Simulation summary

compound  symmetry  case  method  E_form [eV]
orthorhombic GaNi₂AgF₈  No. 65  neutral F vacancy (V_F) (4-fold site), supercell size: 24 atoms, reference: pure elements  PBEsol  2.62
tetragonal Ni₄Ti₃As₄  No. 121  neutral Ni antisite on the Ti site (Ni_Ti) (site 2 of 2), supercell size: 33 atoms, reference: pure elements  PBEsol  3.37
trigonal ordered GaTe₀.₅Se₀.₅  No. 156  neutral Ga vacancy (V_Ga) (site 6 of 6), supercell size: 36 atoms, reference: pure elements  rev-vdW-DF2  1.82
Ta5Nb7  Cmmm  neutral Nb-on-Ta antisite (site 2 of 3), 24-atom cell, Nb-rich  r2SCAN  0.00